| crystal | functional | remark | activation energy for adatom exchange with a surface atom [eV] |
|---|---|---|---|
| single Ru adatom on the Cu_0.75Co_0.25 top layer of Cu(100) | r²SCAN+rVV10 | not checked against measurements; the added element's arrangement is assumed | 0.805 |
| isolated Ru adatom on one pseudomorphic Ru layer grown on Ta(110) | r²SCAN+rVV10 | not checked against measurements; the adatom is partly embedded, or the surface buckles under it; the slab's magnetism may be an artefact; the clean slab's structure differs between functionals; the added element's arrangement is assumed | 0.503 |
| single Co adatom on the Ru_0.75Pb_0.25 top layer of Ru(0001) | PBEsol | not checked against measurements; a lower site may have been missed; the adatom is metastable, as it's lower once it enters or rearranges the surface; the added element's arrangement is assumed | 1.148 |